Calculated properties

Compound & System & Method & Remark & Mean energy of the lowest majority-spin Ta d level in the conduction band (above the valence band edge) [eV] & Bottom of the lowest majority-spin Ta d level in the conduction band (above the valence band edge) [eV] & Top of the lowest majority-spin Ta d level in the conduction band (above the valence band edge) [eV] & Filling of the lowest majority-spin Ta d level in the conduction band [%] & Share on Ta of the lowest majority-spin Ta d level in the conduction band [%] \\
\hline
InGaZnO4 (R3m) with Ta on 25% of the In sites (3.1×10²¹ cm⁻³) & crystal with Ga and Zn in separate layers, periodic array of neutral dopants, at the undoped r2SCAN lattice, no spin-orbit coupling & LAK on r2SCAN geometries & not checked against measurements & 3.33 & 2.47 & 4.16 & 71 & 64 \\
β-Ga2O3 (C2/m) with Ta on 2.5% of the Ga sites (9.5×10²⁰ cm⁻³) & periodic array of neutral dopants, site beside 6 O, at the undoped r2SCAN lattice, no spin-orbit coupling & LAK on r2SCAN geometries & not checked against measurements & 3.33 & 3.21 & 3.44 & 100 & 76 \\